| formula | method | remark | adsorption energy from the free atom (negative if bound) [eV] |
|---|---|---|---|
| isolated W adatom on Cu(100) with 25% Ga in the top layer | GGA-PBEsol | the same calculation in r2SCAN+rVV10 missed its lab check on metal adatoms; the adatom is metastable, as it's lower once it enters or rearranges the surface; functionals disagree on its spin; the added element's arrangement is assumed | -4.142 |
| isolated Ta adatom on Pd(111) | r²SCAN+rVV10 | this method missed its lab check on metal adatoms; the slab's magnetism may be an artefact | -7.347 |
| isolated aluminum adatom on the (0001) surface of titanium subjected to 1.5% tensile biaxial strain | GGA-PBEsol | the same calculation in r2SCAN+rVV10 missed its lab check on metal adatoms | -3.875 |
| a single Rh adatom on monolayer 1T-SnS2 | r²SCAN+rVV10 | this method missed its lab check on metal adatoms | -4.638 |
| a single Al adatom on Rh(100) | GGA-PBEsol | the same calculation in r2SCAN+rVV10 missed its lab check on metal adatoms | -5.497 |
| isolated Mn adatom on Nb(110) | r²SCAN+rVV10 | this method missed its lab check on metal adatoms | -3.058 |
| Ti adatom on bare MgO(100) | rev-vdW-DF2 | the same calculation in r2SCAN+rVV10 missed its lab check on metal adatoms | -1.777 |
| one palladium atom adsorbed on the bare (0001) face of β-phase Si3N4 | r²SCAN+rVV10 | this method missed its lab check on metal adatoms; the surface is metastable, as it has a lower form | -4.340 |
| a single Ag adatom on monolayer 1T-ZrS2 | rev-vdW-DF2 | the same calculation in r2SCAN+rVV10 missed its lab check on metal adatoms | -1.549 |
| Ge₁ on H-passivated diamond(111) (one H per top C atom) | GGA-PBEsol | not checked against measurements | -0.474 |
| individual antimony atom adsorbed on Si(111) whose outermost atoms are each terminated by one fluorine atom | HSE06+D3(BJ)//r²SCAN+rVV10 | not checked against measurements; the adatom is metastable, as it's lower once it enters or rearranges the surface; an idealized termination | -0.185 |
| isolated nickel adatom on the (110) surface of tantalum subjected to 1.5% tensile biaxial strain | GGA-PBEsol | the same calculation in r2SCAN+rVV10 missed its lab check on metal adatoms | -5.602 |
| a single Pt adatom on bare NiAl(110) | RPBE | the same calculation in r2SCAN+rVV10 missed its lab check on metal adatoms | -4.727 |
| one niobium atom adsorbed on the bare (001) face of β-phase Mo2N | rev-vdW-DF2 | the same calculation in r2SCAN+rVV10 missed its lab check on metal adatoms; the adatom is metastable, as it's lower once it enters or rearranges the surface | -5.775 |
| a single Pt adatom on bare InAs(110) | GGA-PBEsol | the same calculation in r2SCAN+rVV10 missed its lab check on metal adatoms; the adatom is metastable, as it's lower once it enters or rearranges the surface | -5.425 |
| adsorbed Ni monomer on clean α-Al2O3(0001) | GGA-PBEsol | the same calculation in r2SCAN+rVV10 missed its lab check on metal adatoms; functionals disagree on its spin | -1.995 |
| a single Pb adatom on monolayer WS2 | GGA-PBEsol | the same calculation in r2SCAN+rVV10 missed its lab check on metal adatoms | -0.954 |
| isolated Mg adatom on Os(0001) | r²SCAN+rVV10 | this method missed its lab check on metal adatoms | -2.869 |
| isolated nickel adatom supported on monolayer hexagonal BN | rev-vdW-DF2 | the same calculation in r2SCAN+rVV10 missed its lab check on metal adatoms; the program warned about an electronic state | -1.139 |
| a single Sb adatom on bare InP(110) | r²SCAN+rVV10 | not checked against measurements | -2.023 |
| a single H adatom on Re(0001) | r²SCAN+rVV10 | not checked against measurements | -3.243 |
| one Co adatom on Co(0001) with substitutional Cr at x = 0.25 in the first atomic layer | r²SCAN+rVV10 | this method missed its lab check on metal adatoms; the added element's arrangement is assumed | -4.214 |
| a single Zr adatom on Ir(111) | GGA-PBEsol | the same calculation in r2SCAN+rVV10 missed its lab check on metal adatoms | -8.331 |
| a single Ag adatom on Mg(0001) | RPBE | the same calculation in r2SCAN+rVV10 missed its lab check on metal adatoms | -1.820 |